One impact of a neutral 25 eV Kr atom on Si(100)-2×1 fully covered by Br-Si-Si-Br dimers (normal incidence, aim point 0.1 Å from the highest-lying Si, line–atom distances 0.77 Å (Br, 2.1 Å above top) and 0.10 Å (Si, at top), 0 K slab, depth = distance below the highest host atom, negative when above) was studied in r2SCAN molecular dynamics (remark: one trajectory, not a mean), where its gain in potential energy (at 592.5 fs) equals 9.53 eV and its gain in potential energy (at 634.5 fs) equals 10.87 eV.